{"compound": "the aqueous oxidation of the Ge-Ge bond of GeH(OH)2-GeH3 (a cluster model of germanium) by H2O2", "system": "3 further explicit waters, etchant at 1 mol/L, multistep oxidation", "method": "ωB97M-V/SMD//B3LYP-D4", "remark": "this method missed its lab check; a lower path may exist; ωB97M-V's barriers for Ge and SiGe are far above those from measured etch rates", "Gibbs free energy of activation ΔG‡ at 25 °C for the greatest climb from the reactants or any previously reached minimum [kJ mol⁻¹]": 139.6, "base-10 logarithm of the per-bond Eyring rate in s⁻¹ at 25 °C and an etchant concentration of 1 mol L⁻¹": -11.7, "decimal logarithm of the second-order Eyring rate coefficient per bond in dm³ mol⁻¹ s⁻¹ at 25 °C and infinite dilution": -11.7}
{"compound": "splitting of the Ge–Ge bond of the SiGe model cluster Ge(SiH3)2(OH)-GeH3 in water with OH⁻ as the etching species", "system": "3 additional explicit water molecules, 1 M etchant, associative mechanism", "method": "PBE0-D3(BJ)/SMD//B3LYP-D4", "remark": "this method missed its lab check; ωB97M-V's barriers for Ge and SiGe are far above those from measured etch rates", "Gibbs free energy of activation ΔG‡ at 25 °C for the greatest climb from the reactants or any previously reached minimum [kJ mol⁻¹]": 93.1, "base-10 logarithm of the per-bond Eyring rate in s⁻¹ at 25 °C and an etchant concentration of 1 mol L⁻¹": -3.5}